(0001)-oriented β-Si3N4 with 6.0 NH2 and 6.0 NH surface species per nm², band of the rock of NH2 bonded to Hf and Si (mixed with the twist of NH2 bonded to Hf and Si; one mode per cell) at the reacting site before the step N-HfCl3* + N2H4 → N-HfCl2(NHNH2)* + HCl (earlier: HfCl4 binds at N-H and loses Cl as HCl), 1.5 nm² cell | r²SCAN+rVV10 (remark: such values missed their lab check in r2SCAN+rVV10; less sure, as it couples to atoms that were held) | harmonic frequency: 851 cm⁻¹